Computed values

[PBEsol ΔSCF on r2SCAN geometries] hexagonal La2O3 in P-3m1, N on O's site, charge -1, on the O site with 4 La at 2.37 to 2.45 Å, atom: O with 6 La at 2.65 to 2.81 Å and 1 N at 3.24 Å, 3.2 Å from the defect (remark: such values missed their lab check): O 1s core-level shift relative to the same site in the perfect crystal = -0.13 eV, O 1s binding energy minus its site-averaged value in the defect-free lattice = -0.38 eV
[GGA-PBEsol] α-cristobalite SiO2(101) with 4.9 single silanols per nm², band of the symmetric Si-O stretch of O bonded to C and Si (mixed with the skeletal bend at Si bonded to C and three O; one mode per cell) at the reacting site after the step O-H* + Si(nPr)(OMe)3 → O-Si(nPr)(OMe)2* + MeOH, 1.6 nm² cell (remark: not checked against measurements; the product may have lower forms; rough, from few k-points): in-plane IR intensity per cell (x + y) = 130 km/mol
[LC-ωPBE-D3(BJ)/SMD//B3LYP-D4] aqueous-phase scission of the germanium–oxygen bond in Ge(OH)3-OGe(OH)3 (a molecular model for GeO2) by the H2PO4⁻ ion, 3 further explicit waters, etchant at 1 mol/L, associative path (remark: this method missed its lab check): free energy of the pre-reaction complex with respect to the isolated reactants at 25 °C = -13.3 kJ mol⁻¹, G_rel of the 1st TS (forming Ge–O bond, 25 °C, zero at separated reactants) = 7.0 kJ mol⁻¹, free energy of intermediate 1 (adduct) at 25 °C with respect to the separated reactants = -6.7 kJ mol⁻¹, G(TS2) − G(separated reactants) for H transfer at 25 °C = 24.7 kJ mol⁻¹, ΔG of the second intermediate vs. separated reactants (adduct, 25 °C) = 19.8 kJ mol⁻¹, G(product complex) − G(separated reactants) at 25 °C = -4.3 kJ mol⁻¹
[PBE0-D3(BJ)//ωB97X-D3(BJ)] gas-phase dissociation GeCl3(NHtBu) → GeCl2(NHtBu) + Cl (remark: not checked against measurements): BDE at 0 K = 3.77 eV
[RPBE] Rh_3/ZrN(100) (clean surface), unreacted with the surface (remark: the same calculation in r2SCAN+rVV10 missed its lab check; the program warned about an electronic state): energy of the heaped or upright form less the flat-lying form = 0.53 eV
[harmonic transition-state theory on optB88-vdW//rev-vdW-DF2] the reaction cyclo[C(C(C)(CH3))CHCHC(CO)CHCH]* + O* → cyclo[C(C(C)(CH2))CHCHC(CO)CHCH]* + OH* on Ru(10-11) (remark: the same calculation in rev-vdW-DF2 missed its lab check on barriers): log₁₀(k_1/s⁻¹), forward step, per site with θ = 1 for each adsorbed reactant, T = 200 °C = 0.5, log₁₀(k_1/s⁻¹), forward step, per site with θ = 1 for each adsorbed reactant, T = 300 °C = 2.7, log₁₀(k_1/s⁻¹), forward step, per site with θ = 1 for each adsorbed reactant, T = 400 °C = 4.2, log10 of the site-normalized backward rate constant in s⁻¹ at unit coverages, 300 °C = 6.0
[r2SCAN-D4/SMD//B3LYP-D4] aqueous oxidation of the Si-C bond of Si(OH)3-CH3 (a cluster model of a low-k organosilicate) by H2O2 with F⁻, 3 further explicit waters, etchant at 1 mol/L, its parts already together, multistep oxidation (remark: this method missed its lab check; the change with temperature is unreliable): log10 of the Eyring rate constant per bond (s⁻¹) at 80 °C and 1 M preassociated etchant = -4.2
[HSE06-D3(BJ)//r2SCAN+rVV10] Ge(111):H (1 H per top Ge), etch step (*Ge)3GeF + F2(g) → (*Ge)2GeF2 + *GeF (F2 breaking the Ge-Ge back bond), 1.25 nm² cell (remark: not checked against measurements): E_rxn (product minus isolated reactants) = -5.40 eV
[RPBE//r2SCAN+rVV10] otherwise H-passivated Ge(001)-(2×1) surface with the first atom dimerized with a single P atom, reaction Cl* + H* → HCl(g) (recombinative desorption) at neighbouring atoms of two dimers in one row (Ge-Cl and Ge-H), no H on P, 2.56 nm² cell (remark: not checked against measurements): E_rxn to fully separated products = 1.54 eV, energy change of reaction up to the adsorbed products = 1.54 eV, product desorption energy = 0.00 eV
[r2SCAN+rVV10] clean α-Al2O3(0001) surface with an adsorbed Re_4 cluster, lowest form found, unreacted with the surface (remark: this method missed its lab check; the flat form isn't level): binding energy per atom relative to isolated adatoms (positive = bound) = 2.85 eV, energy required to detach a single atom from the cluster onto the bare surface as an isolated adatom = 4.11 eV, energy per atom relative to the bulk metal = 3.41 eV, per-atom atomisation energy of the adsorbed cluster into gas-phase atoms, leaving the clean slab = 4.55 eV, E_2 + E_2 − E_N (adsorbed clusters, N the total number of atoms) = 3.65 eV
[r2SCAN on r2SCAN+rVV10 geometries] (OH + H)/Si(100)-(2×1) (one pair per dimer, all OH on one side of the row), C atom (in C5H2F6O2; bonded to O and 2 C, and to Si of the surface) of reacted hexafluoroacetylacetone (enol) (inserted into a surface Si-Si bond), coverage 0.85 per nm² (remark: other products may be lower): net Bader charge of the carbon atom in the ground state = 0.01 e, q_Bader(C) with the core hole (hole charge included) = -0.69 e, Bader electrons gained by the adsorbate upon core-hole creation (overestimates the charge transfer) = 0.32
[transition-state theory on HSE06-D3(BJ)//r2SCAN+rVV10] AlAs(110) clean surface, reaction AsH3(g) → AsH2* + H* (dissociative adsorption; AsH2 goes to the Al atom and H to the As atom) at two bonded surface atoms (bare Al and bare As), 1.36 nm² cell (remark: r2SCAN+rVV10 missed its lab check on barriers; a higher saddle may lie on the way): log10 of the gas-surface reaction rate in s⁻¹ per free site at a reactant gas pressure of 1 Torr and 400 °C = 1.1, log10 of the gas-surface reaction rate in s⁻¹ per free site at a reactant gas pressure of 1 Torr and 550 °C = 1.5, log10 of the gas-surface reaction rate in s⁻¹ per free site at a reactant gas pressure of 1 Torr and 700 °C = 1.7, log₁₀ of the first-order rate constant for reaction from the adsorbed state, in s⁻¹, at 400 °C = 4.4, log₁₀ of the first-order rate constant for reaction from the adsorbed state, in s⁻¹, at 550 °C = 5.9, log₁₀ of the first-order rate constant for reaction from the adsorbed state, in s⁻¹, at 700 °C = 7.0
[r2SCAN+rVV10//rev-vdW-DF2] SiF3CH3 adsorbed on Si-terminated MnP-type RhSi(011) (axes b < a < c) (remark: the same calculation in rev-vdW-DF2 missed its lab check): E_ad (negative = bound) = -0.39 eV, E_form using CH4, SiH4, HF and H2 gases as references = -4.50 eV
[G₀W₀@r2SCAN + r2SCAN relaxation energies] tetragonal barium titanium oxide in #99, N(O) defect, on the 2c site with 2 Ti neighbours at a mean 1.99 Å (remark: the perfect host is probably unstable at 0 K; a charge may not be stable; the host's gap is unsure; not converged with the cell's size; not checked against measurements): (4+/3+) thermodynamic transition level above the valence band edge = 0.86 eV
[transition-state theory on ωB97M-V//r2SCAN+rVV10] OH-covered m-HfO2(-111) (terminal hydroxyls: 2.3 nm⁻², bridging hydroxyls: 2.3 nm⁻²), reaction MoO2Cl2 → MoO2Cl* + Cl*, 1.31 nm² cell, gas at 10 Pa (remark: r2SCAN+rVV10 missed its lab check on sticking probabilities; no saddle was found; other bonds change too; the product can fall back, so it assumes a further step that takes 1 s): log10(net TOF / s⁻¹) at 150 °C, without competing reactions = -0.6, log10(net TOF / s⁻¹) at 250 °C, without competing reactions = -0.3, log10(net TOF / s⁻¹) at 350 °C, without competing reactions = -0.1, log10(net TOF / s⁻¹) at 450 °C, without competing reactions = 0.1
[rev-vdW-DF2] MoF6* + Al* → MoF5* + AlF* on Mo(110) (remark: this method puts whole depositions too far uphill; an adsorbed state has a lower form, perhaps behind a barrier): reaction energy with each species adsorbed separately = -2.55 eV
[HSE] MgO in Fm-3m, Pb on Mg's site (remark: a charge may not be stable): free-to-bound emission linewidth at 300 K (electron capture in charge state +1) = 0.79 eV
[LDA] w-Al0.83Sc0.17N:La with La at 2.08% of cation sites, stress-free, one quasi-random Al39Sc8LaN48 cell, uniform polarization reversal through the layered hexagonal structure (remark: the same calculation in r2SCAN+rVV10 missed its lab check; real films switch at far lower fields): intrinsic coercive field from the maximum slope of the switching path, forward = 17.9 MV/cm, intrinsic E_c from the steepest slope of the path (backward) = 18.2 MV/cm
[r2SCAN+rVV10] isolated Ru adatom on strained Cu(100) (in-plane ε_xx = ε_yy = −3%) (remark: not checked against measurements): activation energy for adatom hopping along the easiest direction = 0.661 eV, E_a (exchange mechanism, adatom with surface atom) = 0.969 eV
[ωB97X-D3(BJ)] gaseous La(NH2)3, name: triamidolanthanum: La Hirshfeld charge = 0.98 e, charge on each amido ligand (Hirshfeld) = -0.33 e
[B2GP-PLYP-D3(BJ)//ωB97X-D3(BJ)] the gas-phase dissociative ionization e⁻ + AlCl3(PH3) → AlCl3⁺ + PH3 + 2 e⁻ (remark: not checked against measurements): E_th (thermochemical, 0 K) = 12.23 eV
[ωB97M-V//ωB97X-D3(BJ)] gaseous InMe2(CH2Ph), name: (benzyl)dimethylindium: In 5p character of the excess-electron orbital in the relaxed anion = 52 %, In 5s character of the excess-electron orbital in the relaxed anion = 18 %, C 2p character of the excess-electron orbital in the relaxed anion = 16 %, H 1s character of the excess-electron orbital in the relaxed anion = 4 %, excess-electron MO fraction outside the free atoms' occupied AO shells (optimized anion) = 6 %, root-mean-square radius of the excess electron's orbital at the optimized anion geometry = 2.5 Å
[r²SCAN] O vacancy (V_O) in an MIM stack of monoclinic ZrO2(010) with TiN(001) electrodes, 5.5 more O atoms/nm², 9.3 Å from the electrode's outer plane at interface 1, in the monoclinic ZrO2, at a site bonded to 3 Zr, 9.2×10¹³ per cm² (remark: one site in one model; a lone defect's would differ; not checked against measurements): E^f at E_F of the metal electrode, vs. O2 molecules = 6.01 eV, scavenging energy of this site's O into the electrode onto an inner N site, the displaced N moving towards or into the interface (negative if favorable) = 5.15 eV, scavenging energy for moving this site's O into an existing N vacancy in the electrode (negative = favourable) = 1.16 eV, energy to move O from this site to the nearer interface (negative if favorable) = 4.09 eV
[PBEsol ΔSCF on r2SCAN geometries] bixbyite indium sesquioxide in #206, Ca(In) defect, charge -1, on the In site with 6 O at 2.18 Å, atom: O with 3 In at 2.09 to 2.20 Å and 1 Ca at 2.31 Å, 2.3 Å from the defect (remark: such values missed their lab check): ΔBE(O 1s) vs. defect-free bulk = -0.65 eV